First-principles data

monoclinic Pd2GeSi(001) (P2_1), slab thickness = 5.4 Å | DFT-PBE (remark: doubtful) | density of electronic states g(E) within roughly 0.2 eV on either side of the Fermi level: 0.265 states/eV per atom
monoclinic Ni3Te2(100) (P2_1/m), slab thickness = 12.2 Å | WC | electron work function: 4.29 eV
tetragonal Ni2YB2C (I4/mmm) | PW91 | density of electronic states g(E) within roughly 0.4 eV on either side of the Fermi level: 0.412 states/eV per atom
Rh, (0001) film, about 11 Å thick, with Ru for the outermost Rh | DFT-PBEsol | electron work function: 5.41 eV
rhombohedral IrRu(11-20) (R-3m), slab thickness = 9.4 Å | DFT-PBE | density of electronic states g(E) within roughly 0.2 eV on either side of the Fermi level: 1.201 states/eV per atom
monoclinic MoWNb2S8 (Cm), 2D sheet, 1L nanosheet | vdW-DF2 (remark: doubtful: it includes the strain energy of another functional's geometry) | formation enthalpy: -0.93 eV atom⁻¹
monoclinic W2NbSi6(100) (C2/m), slab thickness = 11.9 Å | DFT (LDA) | electron work function: 5.04 eV
PbSn4Se5 (I4/mmm), (110) surface, 6.0 Å film | PET-OMat-S (machine-learned potential) | specific surface energy: 0.06 J m⁻²
hexagonal CrSr3N3 (P6_3/m), chromium-site nickel, 1/4 substitution | SevenNet-0 (machine-learned potential) | ΔE_sub: 2.54 eV
tetragonal Co2LaGeSi(100) (I4mm), slab thickness = 4.0 Å | PET-OMAD-S (machine-learned potential) | specific surface energy: 1.57 J m⁻²
MgGe2O5 (P-1) | DFT-PBE (remark: doubtful) | hole eff. mass (directional harmonic avg.): 2.969 m0
monoclinic BiSbTe3 (Cm), 2D sheet, 1L nanosheet | PBEsol+D3 | ionization potential (IP): 4.98 eV